Calculated properties

Y5RhPd4 (P4/mmm), (1 0 1)-oriented surface, 13.5-Å-thick slab by DFT (PBEsol) -> specific surface energy 1.54 J m-2
Zr6In2N (Fm-3m), (1 1 1)-oriented surface, 10.3-Å-thick slab by DFT (PBEsol) -> specific surface energy 1.73 J m-2
LaAgOSe (P4/nmm), (1 0 0)-oriented surface, 10.2-Å-thick slab by HSE06 hybrid DFT -> specific surface energy 0.82 J m-2
BaCu2Se2 (Pnma), (001) surface, 10.6 Å film by PET-OMat-S (machine-learned potential) -> specific surface energy 0.51 J m-2
VFe4AlSi2 (R-3m), (11-20)-oriented surface, 7.8-Å-thick slab by WC (remark: doubtful: it includes the strain energy of another functional's geometry) -> specific surface energy 2.90 J m-2
Sn6S2SeTe3 (C2/m), (0 1 0)-oriented surface, 12.9-Å-thick slab by BEEF-vdW (remark: doubtful: it includes the strain energy of another functional's geometry) -> specific surface energy 0.18 J m-2
ZrPd2In (P4/mmm), (1 1 0)-oriented surface, 4.8-Å-thick slab by r2SCAN meta-GGA -> specific surface energy 1.07 J m-2
Ba2IrO4 (I4/mmm), (0 0 1)-oriented surface, 6.6-Å-thick slab by DFT-LDA (remark: doubtful: it includes the strain energy of another functional's geometry) -> specific surface energy 0.61 J m-2
Y2ZrRh3 (P-3m1), (10-10)-oriented surface, 8.2-Å-thick slab by r2SCAN+SOC (remark: doubtful: it includes the strain energy of another functional's geometry) -> specific surface energy 1.40 J m-2
SrMg2AuGa (I4mm), (100) surface, 4.4 Å film by DFT-LDA (remark: doubtful: it includes the strain energy of another functional's geometry) -> specific surface energy 0.87 J m-2
FeZn2 (I4/mmm), (1 1 0)-oriented surface, 9.1-Å-thick slab by DFT-LDA (remark: doubtful: it includes the strain energy of another functional's geometry) -> specific surface energy 2.33 J m-2
MgAgCl3 (P-31m), (10-10)-oriented surface, 22.7-Å-thick slab by DFT (PBEsol) -> specific surface energy 0.26 J m-2
LaOH (F-43m), (1 1 0)-oriented surface, 7.9-Å-thick slab by HSE06 hybrid DFT -> specific surface energy 0.73 J m-2
ilmenite-type calcium stannate, (10-11)-oriented surface, 13.6-Å-thick slab by TM (remark: doubtful: it includes the strain energy of another functional's geometry) -> specific surface energy 1.50 J m-2
Y2MnGa3 (P63/mmc), (10-10) surface, 4.8 Å film by HSE06 hybrid DFT (remark: doubtful: it includes the strain energy of another functional's geometry) -> specific surface energy 1.08 J m-2
Zr2Nb2C3 (R-3m), (11-20)-oriented surface, 6.4-Å-thick slab by MACE-MPA-0 (machine-learned potential) -> specific surface energy 2.43 J m-2
Ag2CuSn (Pmmn), (1 0 0)-oriented surface, 9.2-Å-thick slab by DFT (PBEsol) -> specific surface energy 0.82 J m-2
hexagonal YH3O3 (P6_3/m), (0001)-oriented surface, 7.0-Å-thick slab by vdW-DF-cx (remark: doubtful: it includes the strain energy of another functional's geometry) -> specific surface energy 0.88 J m-2
CdHgZnSe3 (Cm), (0 1 0)-oriented surface, 6.3-Å-thick slab by DFT-LDA (remark: doubtful: it includes the strain energy of another functional's geometry) -> specific surface energy 0.51 J m-2
Hf4TiN4 (I4/m), (001) surface, 4.5 Å film by WC (remark: doubtful: it includes the strain energy of another functional's geometry) -> specific surface energy 1.88 J m-2
PdAu2Zn6 (C2/m), (1 0 0)-oriented surface, 12.5-Å-thick slab by r2SCAN meta-GGA -> specific surface energy 1.24 J m-2
WPt3 (Pmmn), (0 0 1)-oriented surface, 9.7-Å-thick slab by PET-OMAD-S (machine-learned potential) -> specific surface energy 2.04 J m-2
SrPd4Bi2 (P4_2/mnm), (0 0 1)-oriented surface, 10.9-Å-thick slab by optB88-vdW (remark: doubtful: it includes the strain energy of another functional's geometry) -> specific surface energy 0.97 J m-2
Co2Cu5 (R-3m), (11-20)-oriented surface, 3.7-Å-thick slab by DFT (PBEsol) -> specific surface energy 2.20 J m-2
MnCo3Al4 (P4/mmm), (110) surface, 4.0 Å film by HSEsol (remark: doubtful: it includes the strain energy of another functional's geometry) -> specific surface energy 1.90 J m-2
SrCuCo2F8 (Cmmm), (0 1 0)-oriented surface, 7.2-Å-thick slab by PBEsol+SOC (remark: doubtful: it includes the strain energy of another functional's geometry) -> specific surface energy 0.29 J m-2
Ta3Al (Cmcm), (0 1 0)-oriented surface, 9.5-Å-thick slab by HSE06 hybrid DFT (remark: doubtful: it includes the strain energy of another functional's geometry) -> specific surface energy 2.85 J m-2
HfTa5Mo4 (P4/mmm), (1 1 0)-oriented surface, 6.8-Å-thick slab by HSE06 hybrid DFT (remark: doubtful: it includes the strain energy of another functional's geometry) -> specific surface energy 2.75 J m-2
Nb2WCN2 (P-6m2), (11-20)-oriented surface, 4.4-Å-thick slab by DFT (PBEsol) -> specific surface energy 3.12 J m-2
NiHfAs2 (P4/nmm), (1 0 0)-oriented surface, 5.7-Å-thick slab by PET-OMat-S (machine-learned potential) -> specific surface energy 1.15 J m-2
TiW2 (I4/mmm), (001) surface, 9.5 Å film by r2SCAN+SOC -> specific surface energy 4.62 J m-2
PbSnS2 (Pmmn), (1 0 0)-oriented surface, 4.1-Å-thick slab by WC (remark: doubtful: it includes the strain energy of another functional's geometry) -> specific surface energy 0.25 J m-2